compound  symmetry  theory  C44 [GPa]
ordered Sn0.0625Ge0.0625Si0.875  P-4m2  GFN1-xTB (tight binding)  51.21